DFT results

PBEsol+U predicts that SrLaIr₄ (F-43m) has a density of states N(E) averaged over approximately E_F ± 0.2 eV of 1.000 states/eV per atom.

r²SCAN+D4 predicts that Na₂Bi₂O₂SSe (P4mm) has a computed minimum direct band gap of 1.725 eV.

DFT-PBEsol predicts that Mg₂PAt (I-42d) has a harmonic mean of the directional hole effective masses of 1.021 m_e, a VRH shear modulus G of 10.00 GPa, an aggregate Young's modulus Y (VRH) of 27.20 GPa, an elastic modulus C11 of 38.88 GPa and an elastic modulus C12 of 27.17 GPa.

SevenNet-l3i5+D3(BJ) (machine-learned potential) gives Y₂SeO₅ (Aem2) (lattice parameters set to Bi₂SeO₅ values) (remark: without LO-TO splitting) a maximum zone-center phonon frequency (no LO-TO splitting) of 796 cm⁻¹.

DFT (r2SCAN) predicts that MnHfF6 (R-3) (on the lattice of MnTiF6) (remark: without LO-TO splitting) has a maximum zone-center phonon frequency (no LO-TO splitting) of 633 cm⁻¹.

DFT (r2SCAN) predicts that Sn₃Pb₅O₁₂ (P1) (remark: doubtful) has an average ε_∞ of 6.282 and a long-wavelength refractive index n_∞ averaged over polarisation directions of 2.506.

DFT (r2SCAN) gives Ta₂HfSiC₄ (P3m1) (remark: without LO-TO splitting) a maximum zone-center phonon frequency (no LO-TO splitting) of 791 cm⁻¹.

HSE06+D3 predicts that Zr₃SeS₅ (R3) ((0001)-plane biaxial strain: -0.5%) has a computed VBM–CBM gap of 1.63 eV.

vdW-DF3-opt2 predicts that Y₃Sc₃PtSi₂ (P-62m) has a density of states N(E) averaged over approximately E_F ± 0.2 eV of 1.468 states/eV per atom.

DFT (r2SCAN) gives ZnTi₅ (P-6m2) (lattice parameters set to MgTi₅ values) a density of states N(E) averaged over approximately E_F ± 0.2 eV of 0.882 states/eV per atom, a ħω_p (directional average) of 3.159 eV, an unscreened plasma energy in the basal plane of 3.713 eV, a free-carrier plasma energy in the c direction of 1.540 eV, a mean ρ_0 × λ over crystal directions of 17.61 10⁻¹⁶ Ω m² and a product of resistivity and electron mean free path in the ab plane of 12.87 10⁻¹⁶ Ω m².

r²SCANh gives ordered Ge₀.₂₅Si₀.₇₅ (P-4m2) a computed VBM–CBM gap of 1.13 eV.

DFT (r2SCAN) gives Sr4CdCuP2As2 (Pm) (remark: without LO-TO splitting) a maximum zone-center phonon frequency (no LO-TO splitting) of 338 cm⁻¹.

hybrid DFT (HSE06) predicts that HfNbV2C4 (Pmm2) has a mean atomic volume of 10.2 Å³/atom.

DFT-PBEsol predicts that Mg₂Zn₄S₅Te (P3) has a harmonic mean of the directional hole effective masses of 0.430 m_e, a VRH shear modulus G of 24.45 GPa, an aggregate Young's modulus Y (VRH) of 65.16 GPa, an elastic modulus C11 of 101.5 GPa, an elastic modulus C12 of 52.44 GPa and an elastic modulus C13 of 42.24 GPa.

DFT (r2SCAN) gives Ba2MgAl2O6 (R-3m) a static dielectric constant ε_0 of 15.2.

DFT-PBEsol gives PtAgCu₆ (P4/mmm) a formation energy per atom of -0.03 eV/atom.

PET-OMAD-S (machine-learned potential) predicts that IrRhPt10 (I4/mmm) (+3% biaxial strain in the (001) plane) has an E(ε) − E(0) of 17.66 meV atom⁻¹ and an average in-plane normal stress (+ tensile, − compressive) of 5.918 GPa.

LDA (VWN) predicts that NaHfS2 (R-3m) has a density of states N(E) averaged over approximately E_F ± 0.2 eV of 0.349 states/eV per atom and an average Fermi velocity of 5.858 10⁵ m/s.

optB86b-vdW gives Hf3NbN3 (R3m) a density of states N(E) averaged over approximately E_F ± 0.2 eV of 0.452 states/eV per atom.

DFT (r2SCAN) predicts that ordered Cd₀.₂₅Hg₀.₇₅S (P-43m) has a maximum zone-centre vibrational frequency of the computational cell of 279.5 cm⁻¹ and a mixing energy relative to CdS and HgS in the F-43m structure of 2.943 meV atom⁻¹.

TASK gives LaLuCu₂O₂Te₂ (P4mm) (remark: doubtful) a CBM effective mass of 0.46 m_e.

HISS+SOC predicts that AgCu (P4/mmm) has a density of states N(E) averaged over approximately E_F ± 0.2 eV of 0.210 states/eV per atom, an average Fermi velocity of 13.09 10⁵ m/s, a VRH shear modulus G of 36.86 GPa, an aggregate Young's modulus Y (VRH) of 98.79 GPa, an elastic modulus C11 of 182.3 GPa and an elastic modulus C12 of 50.85 GPa.

hybrid DFT (HSE06) gives CaNiSn (P4/nmm) a computed VBM–CBM gap of 0.00 eV.

DFT-PBEsol predicts that PdPt₃Zn₄ (P4/mmm) (lattice parameters set to PdAu₃Zn₄ values) has a lowest optical phonon frequency at Γ (imaginary shown as negative) of 51.83 cm⁻¹.

DFT-PBEsol gives Cu3AsS4 (I-42m) an elastic modulus C33 of 111.3 GPa, an elastic modulus C44 of 46.56 GPa, an isotropic Poisson ratio (VRH) of 0.325, a polycrystalline longitudinal elastic wave velocity v_l of 5.308 km/s, a transverse sound velocity v_t of the polycrystalline aggregate of 2.702 km/s and a Debye temperature from elastic constants of 345.4 K. Measurements on Cu3AsS4 (phase not stated) find a longitudinal speed of sound of 5.5 km/s (298 K, ultrasound) and a transverse speed of sound of 3.3 km/s (298 K, ultrasound).

PBEsol+DMFT gives Nb₃VP₄ (P3m1) a largest lasting magnetic moment of any d shell in the paramagnetic regime of 0.363 μ_B, a max. d-shell μ_inst of 1.907 μ_B and a quasiparticle mass enhancement factor m*/m_b of 1.204.

DFT (LDA) predicts that TlGaF₆ (R-3) has a formation energy per atom of -2.39 eV/atom.

HSE06+D3(BJ) gives AsOF (P21) (remark: without LO-TO splitting) a maximum zone-center phonon frequency (no LO-TO splitting) of 830 cm⁻¹.

DFT-PBEsol gives ordered SrIrZn₀.₅Cd₁.₅ (Pm) a formation energy per atom of -0.12 eV/atom.

hybrid DFT (HSE06) predicts that PbNbNO2 (I4cm) has a computed VBM–CBM gap of 1.90 eV.

PET-OMat-S (machine-learned potential) predicts that MnRhPtZn (F-43m) has a formation energy per atom of -0.43 eV/atom.

DFT (r2SCAN) gives BaNiF₆ (R-3) a lowest optical phonon frequency at Γ (imaginary shown as negative) of 27.63 cm⁻¹, an average ε_∞ of 2.863 and a long-wavelength refractive index n_∞ averaged over polarisation directions of 1.692.